Simulation summary

Zn2Ga [I4/mmm] by DFT (r2SCAN) → mean density of states in a window of roughly ±0.4 eV centred on EF 0.233 states/eV per atom